Calculated properties

Task: estimate the r2SCAN with spin-orbit coupling result for defect chalcopyrite CdIn₂Te₄.
Answer: single-axis share of the spin texture at the conduction band minimum in r²SCAN 50 %, overall weight of one spin axis in the CB-edge spin texture with the r2SCAN meta-GGA 50 % and valence-band-edge valley splitting calculated with r²SCAN 0.000 meV

Q: What does r2SCAN with spin-orbit coupling give for InAlP₂ (space group I4̄2d)?
A: The single-axis share of the spin texture at the conduction band minimum in r²SCAN is 50 %, the overall weight of one spin axis in the CB-edge spin texture with the r2SCAN meta-GGA is 50 % and the valence-band-edge valley splitting calculated with r²SCAN is 0.000 meV.

Q: What does r2SCAN with spin-orbit coupling give for CuAuIn₂Te₄ (space group P4̄2m)?
A: The single-axis share of the spin texture at the conduction band minimum in r²SCAN is 50 %, the overall weight of one spin axis in the CB-edge spin texture with the r2SCAN meta-GGA is 50 % and the valence-band-edge valley splitting calculated with r²SCAN is 0.000 meV.